With hybrid DFT (HSE06), we obtain for the H-decorated V_O near the interface of HfO2/SiO2/Si(001), model 2 (in amorphous SiO2, 1.0 Å from interface 1, where the upper (001) face of Si meets SiO2) (remark: one site in one model) a spin-only total magnetic moment of the supercell, charge state +1 of 0.00 Bohr magnetons, a nearest-neighbor distance of the H atom, to Si, charge state +1 of 1.544 Å and an IAO atomic charge of H for the defect in charge state +1 of -0.22 e.

Calculations on H interstitial in amorphous In-Si-O (In:Si = 14:1) (E_F at the CBM, referenced to ½H2) with DFT (r2SCAN) (remark: a learned potential made the glass; the activation energy is too high, to judge by measurements on In-Ga-Zn oxides) yield a σ(E_f,min + E_m,LR) over samples, q = +1 of 0.07 eV.

With rev-vdW-DF2, we obtain for atomic Br adsorbed on Al-terminated Al3Ta(110) precovered with 7.2 Br per nm² (1.4 nm² cell) (remark: the surface itself rearranges; the layer rearranges into a lower form than its reference; the layer has a lower arrangement that the search missed; may include a further rebuilding of the surface) a net charge of the adsorbed species by Bader analysis of -0.77 e, a change in surface work function after adsorption of 0.22 eV and a highest-frequency harmonic mode of the adsorbate of 161 cm⁻¹.

Calculations on yttrium diffusion by exchange with a vacancy in NbN (P-6m2) (on the Nb sublattice, in a pair with one Nb vacancy) with DFT (r2SCAN) (remark: not checked against measurements) yield an E_b(solute–vacancy), with E_b > 0 for attraction of 0.82 eV.